Calculated properties

HSE06 run on In5P2AsSb2 (Cm), oxygen dopant on a phosphorus site, substituted fraction x = 1/6 finished: calculated widest gap near the Fermi level = 0.290 eV, calculated gap between filled and empty levels = 0.000 eV
HISS run on CuI2O6 (P21), Au substituting for Cu, 1 in 4 (remark: doubtful) finished: calculated widest gap near the Fermi level = 3.101 eV
DD-RSH-CAM run on Cd3ZnS4 (Amm2), neutral missing cadmium atom (site 1 of 2), simulation box of 32 atoms (remark: doubtful: the run may have ended in a false, metastable or unconverged electronic or spin state) finished: calculated widest gap near the Fermi level = 1.753 eV, calculated gap between filled and empty levels = 0.000 eV
r2SCAN run on Ba3Fe2O5Br2 (I2_13) (remark: not the ground state) finished: calculated widest gap near the Fermi level = 1.483 eV, calculated gap between filled and empty levels = 1.483 eV
MVS run on ZnAl2O4 spinel (Fd-3m), Ag substituting for Al, 25% Ag (remark: doubtful: a missing or small moment may come from starting with too little spin, or none) finished: calculated widest gap near the Fermi level = 2.546 eV, calculated gap between filled and empty levels = 0.000 eV
HSE06 run on RbLiCd3O4 (Cm), neutral missing oxygen atom (site 1 of 4), simulation box of 27 atoms finished: calculated widest gap near the Fermi level = 2.026 eV, calculated gap between filled and empty levels = 2.026 eV
HSE06 run on Mg3BN3 (P4/mmm), zinc dopant on a boron site, substituted fraction x = 1/8 (remark: doubtful: a hybrid seldom loses a moment, so this one has probably kept a false state from its start) finished: calculated widest gap near the Fermi level = 1.640 eV, calculated gap between filled and empty levels = 0.000 eV, net spin moment of the cell = 0.000 μB, largest spin moment on one atom = 0.000 μB
r2SCAN run on MgAgAs-type TiPtGe, gold dopant on a titanium site, substituted fraction x = 1/8 finished: calculated widest gap near the Fermi level = 0.676 eV, calculated gap between filled and empty levels = 0.000 eV
HSE06 run on Ba2PrSbO6 (R-3) (remark: doubtful) finished: calculated widest gap near the Fermi level = 3.636 eV, calculated gap between filled and empty levels = 3.636 eV
PBEsol run on Ba2CuSi2O7 (P-421m), N substituting for O (site 1 of 3), 1 in 28 finished: calculated widest gap near the Fermi level = 2.412 eV, calculated gap between filled and empty levels = 0.079 eV
HSE06+D3(BJ) run on BaRh2F12 (P-1), oxygen dopant on a fluorine site (site 2 of 6), substituted fraction x = 1/24 (remark: doubtful) finished: calculated widest gap near the Fermi level = 1.992 eV
PBEsol run on LiTl2FeF6 (Fm-3m) finished: calculated widest gap near the Fermi level = 1.474 eV, calculated gap between filled and empty levels = 1.474 eV
HSE06 run on TiSi5C6 (R3), niobium dopant on a titanium site, substituted fraction x = 1/4 finished: calculated widest gap near the Fermi level = 2.278 eV, calculated gap between filled and empty levels = 0.000 eV
HSE06 run on Mg2Sn2GeO8 (C2/m), antimony dopant on a tin site, substituted fraction x = 1/4 finished: calculated widest gap near the Fermi level = 3.129 eV, calculated gap between filled and empty levels = 0.000 eV
HSE06 run on monoclinic ZrO2 finished: calculated widest gap near the Fermi level = 5.205 eV, calculated gap between filled and empty levels = 5.205 eV [measured: band gap = 5.83 eV (monoclinic, direct)]
HSE06 run on MnAuO3 (P2_1/m) (remark: not the ground state) finished: calculated widest gap near the Fermi level = 2.008 eV, calculated gap between filled and empty levels = 2.008 eV, largest spin moment on one atom = 3.465 μB